Simulation summary

Within HSE06-D3(BJ)//r²SCAN+rVV10, the reaction N-H* + Ru(dmpd)2 → N-Ru(dmpd)* + Hdmpd (Ru(dmpd)2 = bis(2,4-dimethylpentadienyl)ruthenium) at a full inhibitor layer of acetylacetone (enol) (bound by Hacac + NH2* → C5H7O2* + NH3; 3.4 per nm²), less one molecule per cell, on amorphous Si3N4 with 4.3 NH2 and 4.3 NH per 100 Å² of surface (surface cell area 1.16 nm²) (remark: not checked against measurements; a higher saddle may lie on the way; its edge-sharing tetrahedra may be unusually reactive; one patch of a glass that a learned potential made; the slab has a lower form) is found to have an apparent barrier (transition state vs. separated reactants) of 2.10 eV, an E_TS − E_IS, with the adsorbed state as initial state (IS) of 2.92 eV and a ΔE_TS, inhibited minus uninhibited surface, each at its best site of 1.84 eV. Within rev-vdW-DF2//r²SCAN+rVV10, the reaction [S]* + SiH2I2 → I* + [S]SiH2I* at a full inhibitor layer of butanethiol (bound by BuSH → C4H9* + S* + ½ H2; 2.7 per nm²) on bare W(110) (1.48 nm² cell) (remark: not checked against measurements) is found to have an apparent barrier (transition state vs. separated reactants) of -0.03 eV, an E_TS − E_IS, with the adsorbed state as initial state (IS) of 0.52 eV, an energy change of reaction from isolated reactants to adsorbed products of -0.38 eV and an E(separated products) − E(separated reactants) of 3.24 eV.